First-principles data

A Ga atom (bonded to 4 O; 2.82 Å from the defect) at interstitial H (charge +1; as a hydroxyl; nearest metals Ga at 2.4 Å, Ga at 2.7 Å, Zn at 2.7 Å, Ga at 2.8 Å and Ga at 3.2 Å) in amorphous form of InGaZnO4 was studied in LAK on r2SCAN geometries (remark: such values missed their lab check; a learned potential made the glass; includes a lasting rearrangement of the glass), where its C_Q(⁷¹Ga) equals 21.6 MHz.